DFT results

isolated slab with 8 metal-atom layers built from bulk P21/c HfO2 in the (100) orientation, adsorbate-free by r2SCAN+rVV10 (remark: not checked against measurements) -> surface stress along the cell's 5.18 Å edge (positive if tensile) 0.78 N/m, surface stress perpendicular to the cell's 5.18 Å edge (positive if tensile) -0.32 N/m, magnitude of the shear surface stress along the cell's 5.18 Å edge 0.01 N/m